Computed values

r²SCAN+rVV10 gives a neutral C atom on Si's site in clean Si(001)-(2×1) (2.36 nm² supercell) (remark: this method missed its lab check) a ΔE_seg (L9 → L2), <0 favourable of -0.29 eV.